Calculated properties

According to r2SCAN+rVV10//rev-vdW-DF2, SiHBr₃ adsorbed on C54-TiSi₂(111) with Si termination (remark: the same calculation in rev-vdW-DF2 missed its lab check on binding energies; some starts fell apart, so it may be short-lived) has a harmonic ΔG_ads at 200 °C, 10 Pa of 0.83 eV, a harmonic ΔG_ads at 300 °C, 10 Pa of 1.08 eV and a harmonic ΔG_ads at 400 °C, 10 Pa of 1.33 eV. At the RPBE//rev-vdW-DF2 level, CH3C(CH2)NH2 adsorbed on Ni-terminated δ-Ni2Si(100) (axes b < a < c) (remark: the same calculation in rev-vdW-DF2 missed its lab check on binding energies) shows a harmonic ΔG_ads at 200 °C, 10 Pa of 0.59 eV, a harmonic ΔG_ads at 300 °C, 10 Pa of 0.88 eV and a harmonic ΔG_ads at 400 °C, 10 Pa of 1.16 eV.